crystal, case, method, remark, "hydrogen binding energy relative to the interstitial 4.8 Å inside GaN, with the Fermi level at the valence band maximum of GaN (positive if bound) [eV]", "binding energy (bound if positive) versus interstitial H at a depth of 4.8 Å in GaN, Fermi energy at mid-gap of GaN [eV]", "Eb (positive = bound) vs. H_i at 4.8 Å depth in GaN, EF = E_CBM of GaN [eV]"
Fe on Ga's site with added H near the interface of SiO2 on the polar faces of GaN, "3.2 Å into the GaN from interface 1, the Ga face, (0001), of GaN against SiO2", HSE, one site in one model; its depth differs with its charge; not checked against measurements, 0.63, 1.14, 1.20